DFT results

linear response in LDA run on Cr3V3Ge2 (R32) finished: max. Stoner factor = 0.75